Simulation summary

rev-vdW-DF2 predicts that Sc_Si in NiSi(010) (Ni/Si-terminated, site depth 1.6 Å) (axes b < a < c) has a vertical position of Sc above the clean surface's outermost atoms of -1.47 Å, a Sc displacement from the ideal lattice site of 0.34 Å, a shortest d(Sc–Ni) of 2.42 Å, a shortest d(Sc–Si) of 2.78 Å, a QTAIM charge of Sc of 1.39 e and a largest atomic displacement in the host lattice of 0.46 Å.